We ran DFT-PBEsol on the In₂Ir (010) surface (space group Fddd, no. 70) (t_film = 7.5 Å) (remark: doubtful: it includes the strain energy of another functional's geometry) and found that its surface energy is 1.26 J/m2.
We ran PBE+D4 on the (100) surface of KAgSb2S4 (space group C2) (6.8 Å film) (remark: doubtful: it includes the strain energy of another functional's geometry) and found that its surface energy is 0.19 J/m2.
When the SnPt₂Li (10-10) surface (space group P6₃/mmc, no. 194) (t_film = 11.7 Å) is calculated with DFT-PBE, the surface energy is 1.13 J/m2.
We ran DFT-PBEsol on the NiAs-type CrTe (10-10) surface (t_film = 3.5 Å) and found that its surface energy is 0.54 J/m2.
We ran rSCAN on the cubic SrF₂ (111) surface (space group Fm-3m, no. 225) (t_film = 13.5 Å) (remark: doubtful: it includes the strain energy of another functional's geometry) and found that its surface energy is 0.45 J/m2. Measurements on the (111) surface of SrF2 (Fm-3m) find a surface energy of 0.356 J/m² (single crystal, (111) face, cleavage).
We ran DFT-PBE on the ZrN (10-10) surface (space group P6₃/mmc, no. 194) (t_film = 5.5 Å) (remark: doubtful: it includes the strain energy of another functional's geometry) and found that its surface energy is 1.43 J/m2.
We ran EAM (force field) on the NiZr₂ (101) surface (space group I4/mcm, no. 140) (t_film = 10.0 Å) and found that its surface energy is 1.90 J/m2.
When the CdPbSSe (11-20) surface (space group R3m, no. 160) (t_film = 4.0 Å) is calculated with DFT-PBEsol, the surface energy is 0.20 J/m2.
When the MnP-type NiSi (001) surface (t_film = 8.3 Å) is calculated with revPBE (remark: doubtful: it includes the strain energy of another functional's geometry), the surface energy is 1.77 J/m2.
When the Sr2PbO4-type SnCd₂O₄ (010) surface (t_film = 10.0 Å) is calculated with DFT-PBEsol, the surface energy is 0.93 J/m2.
We ran DFT-PBEsol on the SnIn₂SiO₇ (010) surface (space group Cm, no. 8) (t_film = 13.3 Å) and found that its surface energy is 1.04 J/m2.
We ran PET-MAD-S 1.6 (machine-learned potential) on the Ga₈ZnPt (010) surface (space group C222, no. 21) (t_film = 11.5 Å) and found that its surface energy is 0.78 J/m2.
We ran RPBE on the (010) surface of TiAl2 (space group Cmmm) (12.1 Å film) (remark: doubtful: it includes the strain energy of another functional's geometry) and found that its surface energy is 1.52 J/m2.
When the (100) surface of NbAs (space group I41md) (6.9 Å film) is calculated with DFT (LDA) (remark: doubtful: it includes the strain energy of another functional's geometry), the surface energy is 2.57 J/m2.
We ran r²SCAN+D4 on the Zn₄MgO₅ (100) surface (space group C2/m, no. 12) (t_film = 17.4 Å) and found that its surface energy is 2.46 J/m2.
When the InCdScO₄ (11-20) surface (space group R3m, no. 160) (t_film = 8.5 Å) is calculated with DFT-PBEsol (remark: doubtful: it includes the strain energy of another functional's geometry), the surface energy is 1.03 J/m2.
We ran DFT-PBE on the GaInSb₂ (11-20) surface (space group P3m1, no. 156) (t_film = 9.1 Å) and found that its surface energy is 0.30 J/m2.
When the (110) surface of InGa2As3 (space group Cmc21) (12.0 Å film) is calculated with DFT-PBE (remark: doubtful: it includes the strain energy of another functional's geometry), the surface energy is 0.42 J/m2.
We ran DFT-PBEsol on the GeCSi₆ (010) surface (space group Cm, no. 8) (t_film = 3.7 Å) and found that its surface energy is 1.02 J/m2.
When the AuNiMn₂ (110) surface (space group P4/mmm, no. 123) (t_film = 8.3 Å) is calculated with DFT-PBEsol (remark: doubtful: it includes the strain energy of another functional's geometry), the surface energy is 1.61 J/m2.
We ran DFT-PBE on the half-Heusler PtTiGe (110) surface (space group F-43m, no. 216) (t_film = 8.3 Å) (remark: doubtful: it includes the strain energy of another functional's geometry) and found that its surface energy is 1.97 J/m2.
When the (100) surface of TiMo5 (space group P2/m) (11.0 Å film) is calculated with EAM (force field), the surface energy is 2.59 J/m2.
We ran DFT-r2SCAN on the rocksalt AgCl (001) surface (t_film = 5.6 Å) (remark: doubtful: it includes the strain energy of another functional's geometry) and found that its surface energy is 0.23 J/m2.
When the beta-Sn (100) surface (t_film = 8.7 Å) is calculated with WC (remark: doubtful: it includes the strain energy of another functional's geometry), the surface energy is 0.53 J/m2. In experiments on Sn (I41/amd), the mean surface energy is 0.685 J/m² (in Sn vapour, wire stretching).
We ran DFT-PBE on the WGeSi (001) surface (space group Cmcm, no. 63) (t_film = 7.0 Å) and found that its surface energy is 1.84 J/m2.
We ran PBE+D3(BJ) on the HgCd₂Be₂Te₅ (11-20) surface (space group R3m, no. 160) (t_film = 4.3 Å) (remark: doubtful: it includes the strain energy of another functional's geometry) and found that its surface energy is 0.36 J/m2.
When the AlAg₃ (100) surface (space group I4/mmm, no. 139) (t_film = 8.0 Å) is calculated with DFT-PBEsol, the surface energy is 1.24 J/m2.
When the InKS₂ (11-20) surface (space group R-3m, no. 166) (t_film = 7.9 Å) is calculated with PBE+D3(BJ) (remark: doubtful: it includes the strain energy of another functional's geometry), the surface energy is 0.42 J/m2.
We ran DFT (LDA) on the LiNaSb₂Se₄ (010) surface (space group Cm, no. 8) (t_film = 11.5 Å) (remark: doubtful: it includes the strain energy of another functional's geometry) and found that its surface energy is 0.31 J/m2.
We ran DFT-PBE on the β-AlLi (110) surface (space group Fd-3m, no. 227) (t_film = 6.7 Å) and found that its surface energy is 0.74 J/m2.
When the Al₃AuLa (100) surface (space group I4mm, no. 107) (t_film = 6.6 Å) is calculated with DFT-PBE, the surface energy is 1.21 J/m2.
We ran PBE+D3(BJ) on the (001) surface of rock-salt LiCl (space group Fm-3m) (12.7 Å film) and found that its surface energy is 0.40 J/m2.